First-principles data

La2Hf2O5Se2 [I4/mmm], (001)-plane biaxial strain: +1.5% | HSE | computed smallest direct gap: 2.974 eV
Sc4Ru3Pd [I41/amd] | GGA-PBEsol (remark: doubtful) | energy relative to the P4/mmm order: 0.438 meV/atom